Computed values

NiPt (#156), no spin
functional: GGA-PBE
energy with respect to the ferromagnetically initialized state: 64.07 meV per Ni atom